SrNiPdGe in P-6m2 / RPA@r²SCAN / ΔEf: -0.52 eV/atom
PbGeS₂ in P4/mmm / r²SCAN / ΔEf: -0.32 eV/atom
Ga₃Te₄ in C2/m / BEEF-vdW (remark: doubtful: it includes the strain energy of another functional's geometry) / ΔEf: -0.18 eV/atom
BaMg₂Ni₃ in P4/mmm / r²SCAN / ΔEf: 0.18 eV/atom
AgAlSTe in I2₁2₁2₁ / vdW-DF3-opt2 (remark: doubtful: it includes the strain energy of another functional's geometry) / ΔEf: -0.55 eV/atom
BaCaRu₂O₆ in P3m1 / r²SCAN / ΔEf: -1.94 eV/atom
LaY5Sb6 in C2/m / HSE06 (remark: doubtful: it includes the strain energy of another functional's geometry) / ΔEf: -1.41 eV/atom
Cr₃Mo₅ in Im-3m / r²SCAN / ΔEf: 0.18 eV/atom
Hf₄TaSe₅Te₅ in P3m1 / HSE06 (remark: doubtful: it includes the strain energy of another functional's geometry) / ΔEf: -1.12 eV/atom
Cs2RbScF6 in Fm-3m / SOGGA / ΔEf: -3.28 eV/atom
CdZnSi₂O₆ in P3m1 / PBEsol / ΔEf: -1.71 eV/atom
V4Re5 in I4/mmm / r²SCAN / ΔEf: -0.34 eV/atom
MgZnO2 in Pmmn / r²SCAN / ΔEf: -2.30 eV/atom
Ca2CuWO6 in C2/m / r²SCAN / ΔEf: -2.51 eV/atom
C₅₄H₅₈Ge₂ in P-1 / rVV10 / ΔEf: -0.10 eV/atom
Y₂NiPdGe in Imm2 / PBEsol / ΔEf: -0.78 eV/atom